DFT results

With PBE0-D3(BJ)//ωB97X-D3(BJ), we obtain for the formation of CrO₂Cl and CH₃Cl from CrO₂Cl₂ and CH₃ via gas-phase abstraction (remark: the same calculation in ωB97M-V missed its lab check on transition metals' reaction enthalpies) a 298 K reaction enthalpy of -71.3 kJ mol⁻¹. With r²SCAN-D4//ωB97X-D3(BJ), we obtain for the metathesis reaction GaH₂F + SiH₄ → GaH₃ + SiH₃F in the gas phase (remark: not checked against measurements) a 298 K reaction enthalpy of -18.7 kJ mol⁻¹.